Computed values

* Sc<sub>3</sub>MgAg<sub>2</sub> (#123): DFT (r2SCAN) Sc 3d orbital occupancy per atom 1.9, scandium 3d band centre (filled states only, Fermi level at zero) -1.40 eV, Ag 4d orbital occupancy per atom 9.7, silver 4d band centre (filled states only, Fermi level at zero) -5.33 eV
* Ag6In3Al (P21/m): DFT (r2SCAN) Al 3p orbital occupancy per atom 2.5, aluminum 3p band centre (filled states only, Fermi level at zero) -3.68 eV